## amorphous Si2N2O with 1.7 NH2, 3.4 OH and 3.4 NH per nm², etch step (*N)(*O)2SiF + H2O(g) → (*N)(*O)SiF(OH) + *OH (H2O breaking the Si-O back bond), at the Si that starts bonded to F at 1.59, O at 1.62, O at 1.62 and N at 1.70 Å, whose 1.62 Å bond breaks, 1.18 nm² cell
RPBE//r²SCAN+rVV10 results
remark: not checked against measurements; its edge-sharing tetrahedra may be unusually reactive; one patch of a glass that a learned potential made; one site of one small amorphous model; the surface is metastable, as it has a lower form
product energy relative to the separated reactants: 0.30 eV